First-principles data

A Zn atom (bonded to 3 O and 1 H; to 4 O without the defect; 1.62 Å from the defect) at interstitial H (charge -1; as H on metal; nearest metals Zn at 1.6 Å, Zn at 1.6 Å, Ga at 3.0 Å, Zn at 3.5 Å and Zn at 3.6 Å) in amorphous Ga-Zn oxide (Ga:Zn = 1:2) was studied in HSE06 on r²SCAN geometries (remark: such values missed their lab check; a learned potential made the glass; usually not the lowest form at this charge; includes a lasting rearrangement of the glass), where its ⁶⁷Zn quadrupole coupling constant (C_Q) equals 34.3 MHz.